DFT results

| crystal | method | remark | result |
|---|---|---|---|
| a single Ag adatom on Al(111) under 1.5% of biaxial compression | transition-state theory on r2SCAN+rVV10 | not checked against measurements; only a scale, as the barrier is under 3 kT | single-path hopping rate in the most favourable direction at 25 °C 8.9e+10 s⁻¹; single-path hopping rate in the most favourable direction at 100 °C 1.5e+11 s⁻¹; single-path hopping rate in the most favourable direction at 250 °C 2.9e+11 s⁻¹; single-path hopping rate in the most favourable direction at 400 °C 4.1e+11 s⁻¹ |
| single W adatom on monolayer h-BN under 1.5% of biaxial tension | transition-state theory on rev-vdW-DF2 | the same calculation in r2SCAN+rVV10 missed its lab check on barriers; the saddle is unconfirmed; assumes that the spin changes freely along the path; functionals disagree on its spin; the prefactor is assumed, and may be tenfold off; only a scale, as the barrier is under 3 kT | single-path hopping rate in the most favourable direction at 25 °C 4.6e+11 s⁻¹; single-path hopping rate in the most favourable direction at 100 °C 9.7e+11 s⁻¹; single-path hopping rate in the most favourable direction at 250 °C 2.5e+12 s⁻¹; single-path hopping rate in the most favourable direction at 400 °C 4.4e+12 s⁻¹ |
| adsorbed Na monomer on ML 1T-HfS2 | transition-state theory on HSE06//r2SCAN+rVV10 with r2SCAN+rVV10's prefactor | the same calculation in r2SCAN+rVV10 missed its lab check on barriers; the program warned about an electronic state; may depend on the cell and k-mesh | single-path hopping rate in the most favourable direction at 25 °C 1.9e+10 s⁻¹; single-path hopping rate in the most favourable direction at 100 °C 5.3e+10 s⁻¹ |
| isolated W adatom on Cu(100) with 25% Ni in the top layer | transition-state theory on RPBE with r2SCAN+rVV10's prefactor | not checked against measurements; functionals disagree on its spin; the added element's arrangement is assumed | single-path hopping rate in the most favourable direction at 25 °C 3e-09 s⁻¹; single-path hopping rate in the most favourable direction at 100 °C 5.2e-05 s⁻¹; single-path hopping rate in the most favourable direction at 250 °C 3.6 s⁻¹; single-path hopping rate in the most favourable direction at 400 °C 1700 s⁻¹ |
| single Na atom adsorbed on Ag(111) | transition-state theory on RPBE with r2SCAN+rVV10's prefactor | the same calculation in r2SCAN+rVV10 missed its lab check on barriers; only a scale, as the barrier is under 3 kT | single-path hopping rate in the most favourable direction at 25 °C 7e+11 s⁻¹; single-path hopping rate in the most favourable direction at 100 °C 7.6e+11 s⁻¹; single-path hopping rate in the most favourable direction at 250 °C 8.4e+11 s⁻¹; single-path hopping rate in the most favourable direction at 400 °C 8.9e+11 s⁻¹ |
| individual cobalt adatom on a two-monolayer pseudomorphic rhodium film on Ir(111) | transition-state theory on RPBE with PBEsol's prefactor | not checked against measurements; the added element's arrangement is assumed | single-path hopping rate in the most favourable direction at 25 °C 5.9e+08 s⁻¹; single-path hopping rate in the most favourable direction at 100 °C 3.4e+09 s⁻¹; single-path hopping rate in the most favourable direction at 250 °C 2.4e+10 s⁻¹; single-path hopping rate in the most favourable direction at 400 °C 7.3e+10 s⁻¹ |
| single Ga atom adsorbed on W(110) | transition-state theory on r2SCAN+rVV10 | this method missed its lab check on barriers | single-path hopping rate in the most favourable direction at 25 °C 3100 s⁻¹; single-path hopping rate in the most favourable direction at 100 °C 200000 s⁻¹; single-path hopping rate in the most favourable direction at 250 °C 2.3e+07 s⁻¹; single-path hopping rate in the most favourable direction at 400 °C 3.2e+08 s⁻¹ |
| a single Ni adatom on monolayer WS2 under 3% of biaxial tension | transition-state theory on r2SCAN+rVV10 | this method missed its lab check on barriers | single-path hopping rate in the most favourable direction at 25 °C 0.0052 s⁻¹; single-path hopping rate in the most favourable direction at 100 °C 5.3 s⁻¹; single-path hopping rate in the most favourable direction at 250 °C 14000 s⁻¹; single-path hopping rate in the most favourable direction at 400 °C 1.1e+06 s⁻¹ |
| a single Mn adatom on Ta(110) under 1.5% of biaxial compression | transition-state theory on RPBE with r2SCAN+rVV10's prefactor | not checked against measurements | single-path hopping rate in the most favourable direction at 25 °C 2.1e+07 s⁻¹; single-path hopping rate in the most favourable direction at 100 °C 2.2e+08 s⁻¹; single-path hopping rate in the most favourable direction at 250 °C 3.2e+09 s⁻¹; single-path hopping rate in the most favourable direction at 400 °C 1.4e+10 s⁻¹ |
| single Ni adatom on 3% biaxially tensile-strained Ti(0001) | transition-state theory on RPBE with PBEsol's prefactor | not checked against measurements; the adatom is metastable, as it's lower once it enters or rearranges the surface; only a scale, as the barrier is under 3 kT | single-path hopping rate in the most favourable direction at 400 °C 2.9e+11 s⁻¹ |
| single Zn atom adsorbed on Nb(110) | transition-state theory on PBEsol with r2SCAN+rVV10's prefactor | the same calculation in r2SCAN+rVV10 missed its lab check on barriers | single-path hopping rate in the most favourable direction at 25 °C 3e+09 s⁻¹; single-path hopping rate in the most favourable direction at 100 °C 1e+10 s⁻¹; single-path hopping rate in the most favourable direction at 250 °C 4.1e+10 s⁻¹ |
| a single Mn adatom on bare TaC(100) | transition-state theory on r2SCAN+rVV10 | this method missed its lab check on barriers | single-path hopping rate in the most favourable direction at 25 °C 6.2e+08 s⁻¹; single-path hopping rate in the most favourable direction at 100 °C 2.6e+09 s⁻¹; single-path hopping rate in the most favourable direction at 250 °C 1.3e+10 s⁻¹; single-path hopping rate in the most favourable direction at 400 °C 3.3e+10 s⁻¹ |